First-principles data

PET-OMat-S (machine-learned potential) run on Li3Ni [P4/mmm] finished: bulk modulus K = 30 GPa
DFT-PBEsol run on Cd2Au2Ba3As4 [P-3m1] finished: bulk modulus K = 56 GPa
DFT-PBEsol run on AlIrTa [I4mm] finished: bulk modulus K = 224 GPa
DFT-PBEsol run on Au3SbSeTe3 [R3m] finished: bulk modulus K = 58 GPa